First-principles data

Sc₂Ba₂Si₂O (space group No. 139)
functional: SevenNet-l3i5 (machine-learned potential)
single-crystal elastic constant C44: 20.41 GPa
isotropic Poisson ratio (VRH): 0.249
isotropic aggregate VP: 3.872 km/s
polycrystalline transverse sound velocity: 2.239 km/s
ΘD (elastic): 252.3 K

ScGaInP₃ (space group No. 186)
functional: PET-MAD-S 1.6 (machine-learned potential)
single-crystal elastic constant C44: 7.59 GPa
isotropic Poisson ratio (VRH): 0.380
isotropic aggregate VP: 5.041 km/s
polycrystalline transverse sound velocity: 2.221 km/s
ΘD (elastic): 258.5 K

BaFe2PAs (space group I4mm)
functional: PET-OMat-S (machine-learned potential)
single-crystal elastic constant C44: 40.23 GPa
isotropic Poisson ratio (VRH): 0.257
isotropic aggregate VP: 4.720 km/s
polycrystalline transverse sound velocity: 2.700 km/s
ΘD (elastic): 333.7 K

InLaF₆ (space group No. 148)
functional: SevenNet-l3i5 (machine-learned potential)
single-crystal elastic constant C44: 24.52 GPa
isotropic Poisson ratio (VRH): 0.302
isotropic aggregate VP: 3.889 km/s
polycrystalline transverse sound velocity: 2.072 km/s
ΘD (elastic): 248.6 K

YPd3Ga4 (space group P4/mmm)
functional: PET-OMat-S (machine-learned potential)
single-crystal elastic constant C44: 21.39 GPa
isotropic Poisson ratio (VRH): 0.442

PtCo₂FeN (space group No. 123)
functional: SevenNet-0 (machine-learned potential)
single-crystal elastic constant C44: 52.44 GPa
isotropic Poisson ratio (VRH): 0.331
isotropic aggregate VP: 4.909 km/s
polycrystalline transverse sound velocity: 2.467 km/s
ΘD (elastic): 373.5 K

CoFeTa₄ (space group No. 97)
functional: SevenNet-0 (machine-learned potential)
single-crystal elastic constant C44: 44.77 GPa
isotropic Poisson ratio (VRH): 0.408
isotropic aggregate VP: 4.395 km/s
polycrystalline transverse sound velocity: 1.729 km/s
ΘD (elastic): 233.6 K

InAgCa₂ (space group No. 225)
functional: hybrid DFT (HSE06)
single-crystal elastic constant C44: 32.66 GPa
isotropic Poisson ratio (VRH): 0.281
isotropic aggregate VP: 3.652 km/s
polycrystalline transverse sound velocity: 2.017 km/s
ΘD (elastic): 221.6 K

WVGe₂Si₂ (space group No. 99)
functional: PET-OMAD-S (machine-learned potential)
single-crystal elastic constant C44: 149.5 GPa
isotropic Poisson ratio (VRH): 0.194
isotropic aggregate VP: 6.375 km/s
polycrystalline transverse sound velocity: 3.926 km/s
ΘD (elastic): 538.1 K

NiZr₂Si₂ (space group No. 127)
functional: PET-OMat-S (machine-learned potential)
single-crystal elastic constant C44: 119.0 GPa
isotropic Poisson ratio (VRH): 0.271
isotropic aggregate VP: 6.348 km/s
polycrystalline transverse sound velocity: 3.557 km/s
ΘD (elastic): 465.6 K

NbTiPd2Cu2Al2 (space group P-4m2)
functional: PET-MAD-S 1.6 (machine-learned potential)
single-crystal elastic constant C44: 74.45 GPa
isotropic Poisson ratio (VRH): 0.373
isotropic aggregate VP: 5.305 km/s
polycrystalline transverse sound velocity: 2.385 km/s
ΘD (elastic): 328.4 K

LaPdSb (space group F-43m)
functional: DFT-PBEsol
single-crystal elastic constant C44: 30.55 GPa
isotropic Poisson ratio (VRH): 0.315
isotropic aggregate VP: 4.158 km/s
polycrystalline transverse sound velocity: 2.160 km/s
ΘD (elastic): 244.2 K